First-principles data

AlN(10-10), with one NH2 on each top Al and one H on each top N, Si atom (in Cl3Si; bonded to 3 Cl, and to 2 N of the surface) of the adsorbed product of the step N-H* + SiCl4 → N-SiCl3* + HCl, coverage 1.08 per nm²; r2SCAN+rVV10 (remark: the product may have lower forms); shortest Si–Cl bond 2.09 Å; maximum Si–Cl bond length 2.21 Å; shortest Si–N bond length to the surface 1.71 Å; largest Si(adsorbate)–N(surface) bond distance 1.98 Å; height h above the top non-H atom of the adsorbate-free slab 1.2 Å